{"compound": "an As dangling bond (backed by two Ga and one In) near the interface of Al2O3 on In0.5Ga0.5As(110)", "system": "1.1 Å into the In0.5Ga0.5As from interface 2, the lower (110) face of In0.5Ga0.5As against Al2O3, total charge -1, reaction: As-H + H in a bond of the channel → bare As + H2", "method": "HISS", "remark": "one path at one site in one model; the bonds that change differ from those named; not checked against measurements", "energy of the transition state relative to the neutral dangling bond alone, H2 in the gas and an electron at the conduction edge of In0.5Ga0.5As [eV]": 2.05}